1. clean (0001) surface of cobalt, reaction BuSH → SBu* + H* (by S-H scission; BuSH = butanethiol), surface cell area 0.84 nm²: r2SCAN+rVV10 S-H distance at the transition state (a bond that the reaction breaks) 1.42 Å, lower bound on the transition state's imaginary frequency 49 cm-1, zero-point correction to the transition-state energy (relative to the separated reactants) -0.03 eV
2. clean (0001) surface of ruthenium, reaction MeSH → CH3S* + H* (MeSH = methanethiol), surface cell area 1.01 nm²: r2SCAN+rVV10 S-H distance at the transition state (a bond that the reaction breaks) 1.43 Å, lower bound on the transition state's imaginary frequency 128 cm-1
3. clean (110) surface of molybdenum, reaction MeSH → SMe* + H* (by S-H scission; MeSH = methanethiol), surface cell area 1.12 nm²: r2SCAN+rVV10 S-H distance at the transition state (a bond that the reaction breaks) 1.42 Å, lower bound on the transition state's imaginary frequency 101 cm-1
4. bare TiN(100) surface, reaction ethanedithiol → C2H5S2* + H* (by S-H scission, on the surface's metal atoms; ethanedithiol = 1,2-ethanedithiol), surface cell area 1.16 nm²: r2SCAN+rVV10 (remark: a structure isn't fully relaxed) S-H distance at the transition state (a bond that the reaction breaks) 1.74 Å, lower bound on the transition state's imaginary frequency 1033 cm-1